First-principles data

Mg2InSi in P21/m
functional: r²SCAN
real part ε_1 of the complex permittivity for 633 nm light: 4.3
Im(ε) at 633 nm: 33

YSbOSe2 in P4/nmm, tetragonal
functional: r2SCAN+rVV10
real part ε_1 of the complex permittivity for 633 nm light: -2.5
Im(ε) at 633 nm: 6.7